First-principles data

CHGNet 0.3.0 (machine-learned potential) run on Y2GaIn2As (Amm2), at 1 GPa finished: volume per atom = 23.4 A^3/atom